Simulation summary

Q: What does r²SCAN with HSE06 band edges give for an O interstitial in AlAsO4 in P3121?
A: The unpaired electrons (charge +1) is 1, the unpaired electrons (charge 0) is 0.00, the unpaired electrons (charge -1) is 1 and the unpaired electrons (charge -2) is 0.00.

Task: estimate the r²SCAN+rVV10 with HSE06 band edges result for a F-for-Te substitution in Cu2Al2Te3S in C2 (Wyckoff position 2a (0, 0.73, 0)).
Answer: transition level above valence band (+1/-1) 1.21 eV and transition level below conduction band (+1/-1) 0.85 eV

Q: What does r²SCAN with HSE06 band edges give for a missing Sc atom in wolframite-type ScTaO4 in P2/c (Δμ at the growth limit of lowest defect ΔH_f) (remark: further charges may be stable)?
A: The formation energy with Fermi level at valence band top (charge +2) is 3.28 eV, the formation energy with Fermi level at valence band top (charge +1) is 4.68 eV, the formation energy with Fermi level at valence band top (charge 0) is 6.43 eV, the formation energy with Fermi level at valence band top (charge -1) is 7.89 eV and the formation energy with Fermi level at valence band top (charge -3) is 10.63 eV.

Task: estimate the r²SCAN with HSE06 band edges result for a Ho-for-Ba substitution in Ba2GeO4 in P21/c (4e site at (0.04, -0.0, 0.3), most favorable growth conditions for the defect).
Answer: formation energy with Fermi level at valence band top (charge +1) -2.84 eV and formation energy with Fermi level at valence band top (charge -1) 5.49 eV

Q: What does r²SCAN give for DyB2C2(100) in P4/mbm (terminated by a half layer of Dy over B)?
A: The surface energy is 2.35 J/m².

Q: What does r²SCAN give for the (0001) surface of CaZnSn intermetallic in P63/mmc (terminated by a half layer of Ca over ZnSn)?
A: The surface energy is 0.79 J/m².

Q: What does r²SCAN with HSE06 band edges give for a Mg-for-Er substitution in K3ErSi3O8(OH)2 in Pnma (remark: further charges may be stable)?
A: The zero phonon line (electron capture at charge 0) is 4.35 eV, the relaxation energy (electron capture at charge 0) is 1.81 eV, the mean phonon energy (electron capture at charge 0) is 88 meV, the classical barrier to nonradiative capture (electron capture at charge 0) is 0.89 eV, the emission peak if radiative (electron capture at charge 0) is 2.53 eV and the emission width at 300 K (electron capture at charge 0) is 0.97 eV.

Task: estimate the HSE result for a random substitutional alloy of ZnSe0.491S0.509 in F-43m.
Answer: theoretical band gap 2.81 eV

Q: What does r²SCAN with HSE06 band edges give for a B-for-C substitution in ScAlCO in P63mc?
A: The unpaired electrons (charge 0) is 1 and the unpaired electrons (charge -1) is 0.00.

Q: What does r²SCAN give for a Hf-for-Al substitution complexed with a Hf-for-Al substitution in theta-Al2O3 (remark: the host may rearrange around Hf_Al–Hf_Al(-2))?
A: The binding energy (positive if they attract) (Hf_Al(-1) + Hf_Al(-1) → Hf_Al–Hf_Al(-2)) is 0.77 eV.

Q: What does r²SCAN+U give for CoNbO4 (cobalt niobium oxide) in C2/m?
A: The nearest neighbours (Nb–O) is 1.78 Å and the nearest neighbours (Co–O) is 1.86 Å.

Q: What does r²SCAN give for a neutral missing O atom in NH4BPO4F in P213 (12b site (0.05, 0.79, 0.86), under O-rich conditions)?
A: The formation energy is 4.23 eV.

Task: estimate the r²SCAN result for a random alloy of LaSc0.75Rh0.25O3 in Pnma.
Answer: formation energy -3.48 eV per atom

Q: What does r²SCAN+U give for Th2S3-type Ti2O3(101) in Pnma (terminated by O over O and Ti)?
A: The theoretical gap at face is 0.75 eV.

Task: estimate the r²SCAN result for Y3Ni4B4C3(103) in I4/mmm (terminated by a half layer of Y over Y and Ni).
Answer: outer atoms move out from slab middle (Y) -0.26 Å

Q: What does r²SCAN give for the (20-25) surface of Ca2Pt3O8 (calcium platinum oxide) in R-3m (terminated by Ca over O)?
A: The theoretical gap at face is 0.17 eV.